Compound	Space group	Functional	Result
LaCuInGa2	Imm2	r²SCAN	shortest Cu–Ga distance 2.38 angstrom; shortest Cu–In distance 2.57 angstrom; shortest La–Ga distance 3.22 angstrom
Y2H2TeSe	P-3m1	r²SCAN	shortest Y–H distance 2.26 angstrom; shortest Y–Se distance 2.97 angstrom; shortest H–Te distance 3.10 angstrom
La2Pd6In	P-3m1	r²SCAN	shortest Pd–In distance 2.65 angstrom; shortest La–Pd distance 2.99 angstrom
tetragonal CaCo4Ge4La	P4/mmm	r²SCAN	shortest Co–Ge distance 2.34 angstrom; shortest Ca–Ge distance 3.18 angstrom; shortest La–Ge distance 3.21 angstrom
tetragonal Cs2MnNpO6	I4/mmm	r2SCAN+U	shortest Np–O distance 1.86 angstrom; shortest Mn–O distance 1.89 angstrom; shortest Cs–O distance 2.96 angstrom
tetragonal Fe4Ge6Sr	I-42m	r²SCAN	shortest Fe–Ge distance 2.34 angstrom; shortest Sr–Ge distance 3.15 angstrom
tetragonal AgLa2Y2	I4/mmm	r²SCAN	shortest Y–Ag distance 3.15 angstrom; shortest La–La bond length 3.69 angstrom
monoclinic I8Sr3Tl2	C2/m	r2SCAN+rVV10	shortest Sr–I distance 3.22 angstrom; shortest Tl–I distance 3.45 angstrom